Computed values

Calculations on an Al atom (in CH3Al; bonded to C, and to N of the surface) of the adsorbed product of the step AlMe2* → AlMe* + Me* (earlier: AlMe3 monomer dissociates at its bond to Me) on bare TiN(100) surface (coverage 0.86 per nm²) with r2SCAN ΔSCF on r2SCAN+rVV10 geometries (remark: not checked against measurements; the program warned about the relaxation's electronic state; the product may have lower forms) yield a core-level Al 2p3/2 binding-energy shift (relative to Al bonded to 3 C in gaseous AlMe3, after adding the adsorbate-free surface's work function) of -4.35 eV, an initial-state part of the Al 2p3/2 shift (relative to Al bonded to 3 C in gaseous AlMe3, after adding the adsorbate-free surface's work function) of -0.54 eV and a final-state (screening) part of the Al 2p3/2 shift (relative to Al bonded to 3 C in gaseous AlMe3, after adding the adsorbate-free surface's work function) of -3.81 eV.
Calculations on an Al atom (in AlCl2; bonded to 2 Cl, and to 2 Pt of the surface) of the adsorbed product of the step AlCl3 → AlCl2* + Cl* on bare (111)-oriented platinum surface (coverage 0.94 per nm²) with r2SCAN ΔSCF on r2SCAN+rVV10 geometries (remark: not checked against measurements; the program warned about the relaxation's electronic state; the product may have lower forms) yield an EB(Al 2p3/2) + Φ(adsorbate-free surface) − EB(Al 2p3/2 of Al bonded to 3 Cl in gas-phase AlCl3) of -3.71 eV, an initial-state Al 2p3/2 binding energy shift (vs. Al bound to 3 Cl in gaseous AlCl3, work function of the adsorbate-free surface added) of -0.73 eV and a final-state (FS) term of the Al 2p3/2 CLS (ref. Al bound to 3 Cl in AlCl3 gas, adsorbate-free surface WF added) of -2.98 eV.
Calculations on a surface Al atom (bonded to 3 N, and to Cl of the adsorbate; level with the adsorbate-free surface's top heavy atom) beside intact adsorbed SiHCl3 on bare AlN(10-10) (coverage 1.08 per nm²) with HSE06 ΔSCF on r2SCAN+rVV10 geometries (remark: its lab check passed, but had no case like this; partly dissociated, with a bond stretched by over 18%; at best metastable, as a reacted form is lower) yield a ΔBE(Al 2p3/2) vs. the substrate peak of 0.52 eV.
Calculations on a surface Al atom (bonded to 5 O, and to O of the adsorbate; 1.9 Å below the adsorbate-free surface's top heavy atom) beside intact adsorbed Si(OEt)4 on amorphous Al2O3 surface at a coverage of 7.2 OH per nm² (coverage 0.45 per nm²) with HSE06 ΔSCF on r2SCAN+rVV10 geometries (remark: its lab check passed, but had no case like this; one small patch, and a learned potential made the glass; the surface is metastable, as it has a lower form) yield a ΔBE(Al 2p3/2) vs. the substrate peak of 0.78 eV.